Calculations on an unsupported 8-cation-layer HfO2 (101) slab cleaved from the tetragonal P42/nmc phase ((a, b, c) = (3.6, 3.6, 5.2) Å for indexing, 2:1 F-for-O exchange on both faces, 4 O replaced per face per 45 Å² cell) with r²SCAN+rVV10 (remark: not checked against measurements; it may have no barrier to the lower form; only metastable) yield an average net cation charge from Bader analysis in cation layer 1, counted from the termination with the higher vacuum level of 2.74 e, an average net cation charge from Bader analysis in cation layer 2, counted from the termination with the higher vacuum level of 2.67 e, an average net cation charge from Bader analysis in cation layer 3, counted from the termination with the higher vacuum level of 2.68 e, an average net cation charge from Bader analysis in cation layer 4, counted from the termination with the higher vacuum level of 2.67 e, an average net cation charge from Bader analysis in cation layer 5, counted from the termination with the higher vacuum level of 2.67 e and an average net cation charge from Bader analysis in cation layer 6, counted from the termination with the higher vacuum level of 2.67 e.